Simulation summary

Crystal & System & Method & Remark & Result \\
\hline
a shorted capacitor of polar (Pca21) HfO2 (111) between Cu(111) electrodes & 6 cation planes thick, fcc Cu strained to fit the film, abrupt single-domain model, polarization counted from cubic fluorite, planes counted from the interface that the polarization points away from & r2SCAN+rVV10 & not checked against measurements; the electrode is strained by up to 6.2%; an electrode reconstructed & electronic density of states D(E$_F$) in cation layer 1 0.044 per eV per cation; electronic density of states D(E$_F$) in cation layer 2 0.0023 per eV per cation; electronic density of states D(E$_F$) in cation layer 3 0.00013 per eV per cation; electronic density of states D(E$_F$) in cation layer 4 0.00024 per eV per cation; electronic density of states D(E$_F$) in cation layer 5 0.0041 per eV per cation; electronic density of states D(E$_F$) in cation layer 6 0.086 per eV per cation \\
wurtzite AlN(0001) film sandwiched between Al-terminated CoAl(001) electrodes under short-circuit conditions & 8 cation layers in the film, CoAl (CsCl prototype) strained to the film's in-plane lattice, sharp-interface monodomain model, layers indexed from tail to head of P & r2SCAN+rVV10 & not checked against measurements & electronic density of states D(E$_F$) in cation layer 1 0.0015 per eV per cation; electronic density of states D(E$_F$) in cation layer 2 0.00014 per eV per cation; electronic density of states D(E$_F$) in cation layer 3 1.5e-05 per eV per cation; electronic density of states D(E$_F$) in cation layer 4 3.1e-06 per eV per cation; electronic density of states D(E$_F$) in cation layer 5 3.3e-05 per eV per cation; electronic density of states D(E$_F$) in cation layer 6 0.00024 per eV per cation \\
ferroelectric orthorhombic (Pca2_1) HfO$_2$(111) sandwiched between short-circuited Al(111) electrodes & 6 cation planes thick, fcc Al strained to fit the film, abrupt single-domain model, polarization counted from cubic fluorite, planes counted from the interface that the polarization points away from & r2SCAN+rVV10 & not checked against measurements & electronic density of states D(E$_F$) in cation layer 1 0.050 per eV per cation; electronic density of states D(E$_F$) in cation layer 2 0.0028 per eV per cation; electronic density of states D(E$_F$) in cation layer 3 0.00018 per eV per cation; electronic density of states D(E$_F$) in cation layer 4 0.00029 per eV per cation; electronic density of states D(E$_F$) in cation layer 5 0.0061 per eV per cation; electronic density of states D(E$_F$) in cation layer 6 0.12 per eV per cation \\
ferroelectric Pca2_1 Hf$_{0.5}$Zr$_{0.5}$O$_2$(001) film sandwiched between Mo(110) electrodes under short-circuit conditions & 8 cation planes thick, ordered alloy, bcc Mo strained to fit the film, abrupt single-domain model, polarization counted from cubic fluorite, with La in place of all the outermost cations and 1/2 O removed for each outermost cation at its top interface, polarized away from the top interface, planes counted from the interface that the polarization points away from & r2SCAN+rVV10 & not checked against measurements & electronic density of states D(E$_F$) in cation layer 1 0.075 per eV per cation; electronic density of states D(E$_F$) in cation layer 2 0.0025 per eV per cation; electronic density of states D(E$_F$) in cation layer 3 0.00020 per eV per cation; electronic density of states D(E$_F$) in cation layer 4 2.1e-05 per eV per cation; electronic density of states D(E$_F$) in cation layer 5 4.4e-05 per eV per cation; electronic density of states D(E$_F$) in cation layer 6 0.00058 per eV per cation \\
wurtzite Al$_{0.67}$Sc$_{0.33}$N(0001) film sandwiched between two Al(111) electrodes under short-circuit boundary conditions & 8 cation planes thick, ordered alloy with zigzag chains of the rarer cation, fcc Al strained to fit the film, abrupt single-domain model, with 1/3 O added for each outermost cation at its top interface, polarized away from the top interface, planes counted from the interface that the polarization points away from & r2SCAN+rVV10 & not checked against measurements; an electrode reconstructed & electronic density of states D(E$_F$) in cation layer 1 0.0071 per eV per cation; electronic density of states D(E$_F$) in cation layer 2 0.0013 per eV per cation; electronic density of states D(E$_F$) in cation layer 3 0.00013 per eV per cation; electronic density of states D(E$_F$) in cation layer 4 4.9e-05 per eV per cation; electronic density of states D(E$_F$) in cation layer 5 9.8e-05 per eV per cation; electronic density of states D(E$_F$) in cation layer 6 0.00073 per eV per cation \\
capacitor stack at 0 V (film: wurtzite Al$_{0.67}$Sc$_{0.33}$N (0001), both electrodes: Ru (0001)) & 8 cation planes thick, ordered alloy with zigzag chains of the rarer cation, hcp Ru strained to fit the film, abrupt single-domain model, planes counted from the interface that the polarization points away from & r2SCAN+rVV10 & not checked against measurements & electronic density of states D(E$_F$) in cation layer 1 0.027 per eV per cation; electronic density of states D(E$_F$) in cation layer 2 0.0027 per eV per cation; electronic density of states D(E$_F$) in cation layer 3 0.00035 per eV per cation; electronic density of states D(E$_F$) in cation layer 4 8e-05 per eV per cation; electronic density of states D(E$_F$) in cation layer 5 0.00032 per eV per cation; electronic density of states D(E$_F$) in cation layer 6 0.0012 per eV per cation \\
a shorted capacitor of tetragonal (P4mm) BaTiO3 (001) between Ag(001) electrodes & 16 cation planes thick, ending in TiO2 below and BaO above, fcc Ag strained to fit the film, abrupt single-domain model, polarized toward the top interface, planes counted from the interface that the polarization points away from & r2SCAN+rVV10 & not checked against measurements & electronic density of states D(E$_F$) in cation layer 1 0.071 per eV per cation; electronic density of states D(E$_F$) in cation layer 2 0.0020 per eV per cation; electronic density of states D(E$_F$) in cation layer 3 0.039 per eV per cation; electronic density of states D(E$_F$) in cation layer 4 0.00059 per eV per cation; electronic density of states D(E$_F$) in cation layer 5 0.055 per eV per cation; electronic density of states D(E$_F$) in cation layer 6 0.00067 per eV per cation \\
tetragonal BaTiO$_3$(001) thin film (space group P4mm) with rhodium (001) top and bottom electrodes shorted together & 17 cation planes thick, ending in BaO, fcc Rh strained to fit the film, abrupt single-domain model, planes counted from the interface that the polarization points away from & r2SCAN+rVV10 & not checked against measurements & electronic density of states D(E$_F$) in cation layer 1 0.036 per eV per cation; electronic density of states D(E$_F$) in cation layer 2 0.024 per eV per cation; electronic density of states D(E$_F$) in cation layer 3 0.00042 per eV per cation; electronic density of states D(E$_F$) in cation layer 4 0.0013 per eV per cation; electronic density of states D(E$_F$) in cation layer 5 1.4e-05 per eV per cation; electronic density of states D(E$_F$) in cation layer 6 8.3e-05 per eV per cation \\
a shorted capacitor of polar (Pca21) ZrO2 (001) between NiO2-ended LaNiO3(001) electrodes & 8 cation planes thick, cubic perovskite LaNiO3 strained to fit the film, abrupt single-domain model, polarization counted from cubic fluorite, planes counted from the interface that the polarization points away from & r2SCAN+rVV10 & not checked against measurements; the electrode is strained by up to 5.7%; an electrode reconstructed & electronic density of states D(E$_F$) in cation layer 1 0.016 per eV per cation; electronic density of states D(E$_F$) in cation layer 2 0.0069 per eV per cation; electronic density of states D(E$_F$) in cation layer 3 0.0042 per eV per cation; electronic density of states D(E$_F$) in cation layer 4 0.0012 per eV per cation; electronic density of states D(E$_F$) in cation layer 5 0.00074 per eV per cation; electronic density of states D(E$_F$) in cation layer 6 0.00054 per eV per cation \\
wurtzite Zn$_{0.67}$Mg$_{0.33}$O(0001) film sandwiched between N-terminated TiN(111) electrodes under short-circuit conditions & monodomain layer 8 cation planes thick, lower-fraction cation ordered into zigzag chains, abrupt junctions, B1-phase TiN strained to be commensurate with the layer, plane index rising toward the interface P points to & r2SCAN+rVV10 & not checked against measurements; the electrode is strained by up to 6.1%; an electrode reconstructed & electronic density of states D(E$_F$) in cation layer 1 0.0028 per eV per cation; electronic density of states D(E$_F$) in cation layer 2 0.00020 per eV per cation; electronic density of states D(E$_F$) in cation layer 3 3.2e-05 per eV per cation; electronic density of states D(E$_F$) in cation layer 4 6.6e-06 per eV per cation; electronic density of states D(E$_F$) in cation layer 5 9.1e-06 per eV per cation; electronic density of states D(E$_F$) in cation layer 6 6.3e-05 per eV per cation \\
shorted MFM stack of RhAl(110)/o-HfO$_2$(001) (Pca21)/RhAl(110) & monodomain film of 8 cation layers, abrupt interfaces, RhAl in the CsCl structure strained to match it, cubic fluorite as the nonpolar reference, layer 1 at the tail of the polarization vector & r2SCAN+rVV10 & not checked against measurements & electronic density of states D(E$_F$) in cation layer 1 0.070 per eV per cation; electronic density of states D(E$_F$) in cation layer 2 0.0039 per eV per cation; electronic density of states D(E$_F$) in cation layer 3 0.00025 per eV per cation; electronic density of states D(E$_F$) in cation layer 4 1.9e-05 per eV per cation; electronic density of states D(E$_F$) in cation layer 5 2.8e-05 per eV per cation; electronic density of states D(E$_F$) in cation layer 6 0.00036 per eV per cation \\
tetragonal PbZr$_{0.5}$Ti$_{0.5}$O$_3$(001) thin film (space group P4mm) with copper (001) top and bottom electrodes shorted together & 17 cation planes thick, ending in PbO, ordered alloy, fcc Cu strained to fit the film, single domain, planes counted from the interface that the polarization points away from & r2SCAN+rVV10 & not checked against measurements; an interface reacted & electronic density of states D(E$_F$) in cation layer 1 0.061 per eV per cation; electronic density of states D(E$_F$) in cation layer 2 0.022 per eV per cation; electronic density of states D(E$_F$) in cation layer 3 0.0020 per eV per cation; electronic density of states D(E$_F$) in cation layer 4 0.00052 per eV per cation; electronic density of states D(E$_F$) in cation layer 5 9.2e-05 per eV per cation; electronic density of states D(E$_F$) in cation layer 6 1.8e-05 per eV per cation \\
a shorted capacitor of polar (Pca21) Hf0.5Zr0.5O2 (001) between W(110) electrodes & 8 cation planes thick, ordered alloy, bcc W strained to fit the film, abrupt single-domain model, polarization counted from cubic fluorite, with Al in place of all the outermost cations and 1/2 O removed for each outermost cation at its top interface, polarized toward the top interface, planes counted from the interface that the polarization points away from & r2SCAN+rVV10 & not checked against measurements & electronic density of states D(E$_F$) in cation layer 1 0.10 per eV per cation; electronic density of states D(E$_F$) in cation layer 2 0.0062 per eV per cation; electronic density of states D(E$_F$) in cation layer 3 0.00033 per eV per cation; electronic density of states D(E$_F$) in cation layer 4 3e-05 per eV per cation; electronic density of states D(E$_F$) in cation layer 5 8.1e-05 per eV per cation; electronic density of states D(E$_F$) in cation layer 6 0.0011 per eV per cation \\
short-circuited TiN(111)/Hf$_{0.5}$Zr$_{0.5}$O$_2$(001)/TiN(111) capacitor with a polar Pca2_1 film and Ti-terminated electrodes & 8 cation planes thick, ordered alloy, rock-salt TiN strained to fit the film, abrupt single-domain model, polarization counted from cubic fluorite, polarized from bottom to top, with one O vacancy between cation planes 7 and 8 from the bottom, on a site that is threefold in the bulk, one per 79 Å², neutral cell, planes counted from the interface that the polarization points away from & r2SCAN+rVV10 & not checked against measurements; the film became distorted at an interface & electronic density of states D(E$_F$) in cation layer 1 0.23 per eV per cation; electronic density of states D(E$_F$) in cation layer 2 0.013 per eV per cation; electronic density of states D(E$_F$) in cation layer 3 0.0018 per eV per cation; electronic density of states D(E$_F$) in cation layer 4 0.00043 per eV per cation; electronic density of states D(E$_F$) in cation layer 5 0.0021 per eV per cation; electronic density of states D(E$_F$) in cation layer 6 0.020 per eV per cation \\
wurtzite Al$_{0.67}$Sc$_{0.33}$N(0001) film sandwiched between two Ta(110) electrodes under short-circuit boundary conditions & 8 cation planes thick, ordered alloy with zigzag chains of the rarer cation, bcc Ta strained to fit the film, single domain, planes counted from the interface that the polarization points away from & r2SCAN+rVV10 & not checked against measurements; the electrode is strained by up to 5.2%; an interface reacted & electronic density of states D(E$_F$) in cation layer 1 0.098 per eV per cation; electronic density of states D(E$_F$) in cation layer 2 0.0085 per eV per cation; electronic density of states D(E$_F$) in cation layer 3 0.0012 per eV per cation; electronic density of states D(E$_F$) in cation layer 4 0.00020 per eV per cation; electronic density of states D(E$_F$) in cation layer 5 0.00037 per eV per cation; electronic density of states D(E$_F$) in cation layer 6 0.0020 per eV per cation \\
short-circuited WN(0001)/Hf$_{0.5}$Zr$_{0.5}$O$_2$(111)/WN(0001) capacitor with a polar Pca2_1 film and W-terminated electrodes & 6 cation planes thick, ordered alloy, NiAs-type WN strained to fit the film, abrupt single-domain model, polarization counted from cubic fluorite, planes counted from the interface that the polarization points away from & r2SCAN+rVV10 & not checked against measurements & electronic density of states D(E$_F$) in cation layer 1 0.038 per eV per cation; electronic density of states D(E$_F$) in cation layer 2 0.0021 per eV per cation; electronic density of states D(E$_F$) in cation layer 3 0.00011 per eV per cation; electronic density of states D(E$_F$) in cation layer 4 0.00042 per eV per cation; electronic density of states D(E$_F$) in cation layer 5 0.0060 per eV per cation; electronic density of states D(E$_F$) in cation layer 6 0.14 per eV per cation \\
ferroelectric orthorhombic (Pca2_1) Hf$_{0.5}$Zr$_{0.5}$O$_2$(111) sandwiched between short-circuited Pt(111) electrodes & 6 cation planes thick, ordered alloy, fcc Pt strained to fit the film, abrupt single-domain model, polarization counted from cubic fluorite, polarized from bottom to top, with one O vacancy in the outermost layer at the top interface, one per 45 Å², neutral cell, planes counted from the interface that the polarization points away from & r2SCAN+rVV10 & not checked against measurements; an electrode reconstructed & electronic density of states D(E$_F$) in cation layer 1 0.033 per eV per cation; electronic density of states D(E$_F$) in cation layer 2 0.0021 per eV per cation; electronic density of states D(E$_F$) in cation layer 3 0.00012 per eV per cation; electronic density of states D(E$_F$) in cation layer 4 0.00015 per eV per cation; electronic density of states D(E$_F$) in cation layer 5 0.0029 per eV per cation; electronic density of states D(E$_F$) in cation layer 6 0.054 per eV per cation \\
ferroelectric Pca2_1 HfO$_2$(001) film sandwiched between Mo(110) electrodes under short-circuit conditions & 4 cation planes thick, bcc Mo strained to fit the film, abrupt single-domain model, polarization counted from cubic fluorite, planes counted from the interface that the polarization points away from & r2SCAN+rVV10 & not checked against measurements & electronic density of states D(E$_F$) in cation layer 1 0.094 per eV per cation; electronic density of states D(E$_F$) in cation layer 2 0.0062 per eV per cation; electronic density of states D(E$_F$) in cation layer 3 0.0083 per eV per cation; electronic density of states D(E$_F$) in cation layer 4 0.20 per eV per cation \\
tetragonal PbTiO$_3$(001) thin film (space group P4mm) with platinum (001) top and bottom electrodes shorted together & 17 cation planes thick, ending in TiO2, fcc Pt strained to fit the film, abrupt single-domain model, with Nb in place of all the outermost cations at its top interface, polarized away from the top interface, planes counted from the interface that the polarization points away from & r2SCAN+rVV10 & not checked against measurements & electronic density of states D(E$_F$) in cation layer 1 0.10 per eV per cation; electronic density of states D(E$_F$) in cation layer 2 0.0060 per eV per cation; electronic density of states D(E$_F$) in cation layer 3 0.0035 per eV per cation; electronic density of states D(E$_F$) in cation layer 4 8.9e-05 per eV per cation; electronic density of states D(E$_F$) in cation layer 5 8.7e-05 per eV per cation; electronic density of states D(E$_F$) in cation layer 6 6.5e-06 per eV per cation \\
wurtzite GaN(0001) film sandwiched between two Pt(111) electrodes under short-circuit boundary conditions & 8 cation layers, mismatch taken up by straining the fcc Pt, abrupt interfaces, no domain walls, layers counted from the electrode the polarization points away from & r2SCAN+rVV10 & not checked against measurements & electronic density of states D(E$_F$) in cation layer 1 0.026 per eV per cation; electronic density of states D(E$_F$) in cation layer 2 0.0032 per eV per cation; electronic density of states D(E$_F$) in cation layer 3 0.00054 per eV per cation; electronic density of states D(E$_F$) in cation layer 4 0.00023 per eV per cation; electronic density of states D(E$_F$) in cation layer 5 0.00054 per eV per cation; electronic density of states D(E$_F$) in cation layer 6 0.0023 per eV per cation \\
shorted MFM stack of TaN(110)/o-Hf$_{0.5}$Zr$_{0.5}$O$_2$(001) (Pca21)/TaN(110) & 8 cation planes thick, ordered alloy, rock-salt TaN strained to fit the film, abrupt single-domain model, polarization counted from cubic fluorite, planes counted from the interface that the polarization points away from & r2SCAN+rVV10 & not checked against measurements & electronic density of states D(E$_F$) in cation layer 1 0.049 per eV per cation; electronic density of states D(E$_F$) in cation layer 2 0.0024 per eV per cation; electronic density of states D(E$_F$) in cation layer 3 0.00019 per eV per cation; electronic density of states D(E$_F$) in cation layer 4 2.1e-05 per eV per cation; electronic density of states D(E$_F$) in cation layer 5 7.8e-05 per eV per cation; electronic density of states D(E$_F$) in cation layer 6 0.00096 per eV per cation \\
short-circuited capacitor of tetragonal P4mm BaTiO$_3$(001) with TiC(001) electrodes & 16 cation planes thick, ending in TiO2 below and BaO above, rock-salt TiC strained to fit the film, abrupt single-domain model, polarized away from the top interface, planes counted from the interface that the polarization points away from & r2SCAN+rVV10 & not checked against measurements; the electrode is strained by up to 8.2% & electronic density of states D(E$_F$) in cation layer 1 0.0043 per eV per cation; electronic density of states D(E$_F$) in cation layer 2 0.28 per eV per cation; electronic density of states D(E$_F$) in cation layer 3 0.0027 per eV per cation; electronic density of states D(E$_F$) in cation layer 4 0.16 per eV per cation; electronic density of states D(E$_F$) in cation layer 5 0.0017 per eV per cation; electronic density of states D(E$_F$) in cation layer 6 0.11 per eV per cation \\
ferroelectric Pca2_1 Hf$_{0.5}$Zr$_{0.5}$O$_2$(111) film sandwiched between Ru(0001) electrodes under short-circuit conditions & 6 cation planes thick, ordered alloy, at -2% biaxial strain, hcp Ru strained to fit the film, abrupt single-domain model, polarization counted from cubic fluorite, planes counted from the interface that the polarization points away from & r2SCAN+rVV10 & not checked against measurements & electronic density of states D(E$_F$) in cation layer 1 0.080 per eV per cation; electronic density of states D(E$_F$) in cation layer 2 0.0044 per eV per cation; electronic density of states D(E$_F$) in cation layer 3 0.00022 per eV per cation; electronic density of states D(E$_F$) in cation layer 4 0.00029 per eV per cation; electronic density of states D(E$_F$) in cation layer 5 0.0054 per eV per cation; electronic density of states D(E$_F$) in cation layer 6 0.12 per eV per cation \\
SrRuO$_3$/t-PbTiO$_3$ (P4mm)/SrRuO$_3$ (001) junction with RuO$_2$-terminated electrodes at zero bias (short circuit) & monodomain ferroelectric of 17 cation planes with PbO terminations, biaxially strained by -1%, cubic-perovskite-type SrRuO$_3$ epitaxially strained to it, atomically sharp interfaces, planes counted from the interface with negative bound polarization charge & r2SCAN+rVV10 & not checked against measurements & electronic density of states D(E$_F$) in cation layer 1 0.066 per eV per cation; electronic density of states D(E$_F$) in cation layer 2 0.013 per eV per cation; electronic density of states D(E$_F$) in cation layer 3 0.0014 per eV per cation; electronic density of states D(E$_F$) in cation layer 4 0.00035 per eV per cation; electronic density of states D(E$_F$) in cation layer 5 2.2e-05 per eV per cation; electronic density of states D(E$_F$) in cation layer 6 1.1e-05 per eV per cation \\
a shorted capacitor of wurtzite AlN (0001) between Ti-ended TiB2(0001) electrodes & 8 cation planes thick, AlB2-type TiB2 strained to fit the film, abrupt single-domain model, planes counted from the interface that the polarization points away from & r2SCAN+rVV10 & not checked against measurements & electronic density of states D(E$_F$) in cation layer 1 0.0060 per eV per cation; electronic density of states D(E$_F$) in cation layer 2 0.00028 per eV per cation; electronic density of states D(E$_F$) in cation layer 3 5.6e-05 per eV per cation; electronic density of states D(E$_F$) in cation layer 4 6.2e-06 per eV per cation; electronic density of states D(E$_F$) in cation layer 5 2e-05 per eV per cation; electronic density of states D(E$_F$) in cation layer 6 0.00018 per eV per cation \\
SrRuO$_3$/t-BaTiO$_3$ (P4mm)/SrRuO$_3$ (001) junction with SrO-terminated electrodes at zero bias (short circuit) & 17 cation planes thick, ending in TiO2, cubic perovskite SrRuO3 strained to fit the film, abrupt single-domain model, with Zr in place of all the outermost cations at its top interface, polarized toward the top interface, planes counted from the interface that the polarization points away from & r2SCAN+rVV10 & not checked against measurements & electronic density of states D(E$_F$) in cation layer 1 0.041 per eV per cation; electronic density of states D(E$_F$) in cation layer 2 0.0016 per eV per cation; electronic density of states D(E$_F$) in cation layer 3 0.0012 per eV per cation; electronic density of states D(E$_F$) in cation layer 4 3.4e-05 per eV per cation; electronic density of states D(E$_F$) in cation layer 5 4.9e-05 per eV per cation; electronic density of states D(E$_F$) in cation layer 6 1e-06 per eV per cation \\
a shorted capacitor of tetragonal (P4mm) BaTiO3 (001) between Ru-ended RuAl(001) electrodes & 16 cation planes thick, ending in TiO2 below and BaO above, CsCl-type RuAl strained to fit the film, abrupt single-domain model, polarized away from the top interface, planes counted from the interface that the polarization points away from & r2SCAN+rVV10 & not checked against measurements; the electrode is strained by up to 5.9% & electronic density of states D(E$_F$) in cation layer 1 0.080 per eV per cation; electronic density of states D(E$_F$) in cation layer 2 0.13 per eV per cation; electronic density of states D(E$_F$) in cation layer 3 0.0021 per eV per cation; electronic density of states D(E$_F$) in cation layer 4 0.060 per eV per cation; electronic density of states D(E$_F$) in cation layer 5 0.00077 per eV per cation; electronic density of states D(E$_F$) in cation layer 6 0.056 per eV per cation \\
shorted MIM structure with TaN(001) plates and a (001)-oriented Pca2_1 HfO$_2$ insulator & monodomain film 8 cation layers thick, rock-salt TaN strained into registry with it, atomically sharp interfaces, cubic fluorite taken as zero polarization, layer count starting next to the electrode that P points away from & r2SCAN+rVV10 & not checked against measurements; the electrode is strained by up to 6.4%; an electrode reconstructed & electronic density of states D(E$_F$) in cation layer 1 0.023 per eV per cation; electronic density of states D(E$_F$) in cation layer 2 0.00071 per eV per cation; electronic density of states D(E$_F$) in cation layer 3 7.5e-05 per eV per cation; electronic density of states D(E$_F$) in cation layer 4 1e-05 per eV per cation; electronic density of states D(E$_F$) in cation layer 5 4.4e-05 per eV per cation; electronic density of states D(E$_F$) in cation layer 6 0.00087 per eV per cation \\
a shorted capacitor of wurtzite Al0.67Sc0.33N (0001) between Pt(111) electrodes & 8 cation planes thick, ordered alloy with zigzag chains of the rarer cation, fcc Pt strained to fit the film, abrupt single-domain model, with 1/3 N removed and 1/3 O added for each outermost cation at its top interface, polarized away from the top interface, planes counted from the interface that the polarization points away from & r2SCAN+rVV10 & not checked against measurements & electronic density of states D(E$_F$) in cation layer 1 0.020 per eV per cation; electronic density of states D(E$_F$) in cation layer 2 0.0024 per eV per cation; electronic density of states D(E$_F$) in cation layer 3 0.00032 per eV per cation; electronic density of states D(E$_F$) in cation layer 4 8.2e-05 per eV per cation; electronic density of states D(E$_F$) in cation layer 5 0.00035 per eV per cation; electronic density of states D(E$_F$) in cation layer 6 0.00084 per eV per cation \\
shorted MFM stack of RuAl(110)/o-Hf$_{0.5}$Zr$_{0.5}$O$_2$(001) (Pca21)/RuAl(110) & 8 cation planes thick, ordered alloy, CsCl-type RuAl strained to fit the film, abrupt single-domain model, polarization counted from cubic fluorite, polarized from bottom to top, with one O vacancy in the outermost layer at the bottom interface, one per 79 Å², neutral cell, planes counted from the interface that the polarization points away from & r2SCAN+rVV10 & not checked against measurements & electronic density of states D(E$_F$) in cation layer 1 0.070 per eV per cation; electronic density of states D(E$_F$) in cation layer 2 0.0035 per eV per cation; electronic density of states D(E$_F$) in cation layer 3 0.00026 per eV per cation; electronic density of states D(E$_F$) in cation layer 4 1.9e-05 per eV per cation; electronic density of states D(E$_F$) in cation layer 5 3.6e-05 per eV per cation; electronic density of states D(E$_F$) in cation layer 6 0.00042 per eV per cation \\
ferroelectric orthorhombic (Pca2_1) Hf$_{0.5}$Zr$_{0.5}$O$_2$(111) sandwiched between short-circuited Ni(111) electrodes & film thickness 6 cation planes, ordered cation arrangement, misfit strain taken up by fcc Ni, sharp interfaces, no domain walls, P measured from cubic fluorite and directed away from the interface at plane 1 & r2SCAN+rVV10 & not checked against measurements & electronic density of states D(E$_F$) in cation layer 1 0.041 per eV per cation; electronic density of states D(E$_F$) in cation layer 2 0.0025 per eV per cation; electronic density of states D(E$_F$) in cation layer 3 0.00015 per eV per cation; electronic density of states D(E$_F$) in cation layer 4 0.00019 per eV per cation; electronic density of states D(E$_F$) in cation layer 5 0.0030 per eV per cation; electronic density of states D(E$_F$) in cation layer 6 0.069 per eV per cation \\
SrNbO$_3$/t-KNbO$_3$ (P4mm)/SrNbO$_3$ (001) junction with SrO-terminated electrodes at zero bias (short circuit) & 17 cation planes thick, ending in NbO2, cubic perovskite SrNbO3 strained to fit the film, abrupt single-domain model, planes counted from the interface that the polarization points away from & r2SCAN+rVV10 & not checked against measurements & electronic density of states D(E$_F$) in cation layer 1 0.24 per eV per cation; electronic density of states D(E$_F$) in cation layer 2 0.0060 per eV per cation; electronic density of states D(E$_F$) in cation layer 3 0.53 per eV per cation; electronic density of states D(E$_F$) in cation layer 4 0.0061 per eV per cation; electronic density of states D(E$_F$) in cation layer 5 0.40 per eV per cation; electronic density of states D(E$_F$) in cation layer 6 0.0057 per eV per cation \\